Calculated properties

Compound	Space group	System	Method	Result
Zr$_{3}$Fe$_{4}$Sb$_{2}$	P$\bar{6}$2m, #189	uniaxial strain ∥ [11$\bar{2}$0]: +4.5%	MACE-MPA-0 (machine-learned potential)	strain energy per atom 11.88 meV/atom; uniaxial stress (tension positive) 4.601 GPa
Sn5S7Se3	P3m1	P3m1 order with 20% unlike pairs	PET-MAD-S 1.6+D3(BJ) (machine-learned potential)	total energy with respect to the P3m1 configuration with 30% unlike-atom pairs -0.428 meV/atom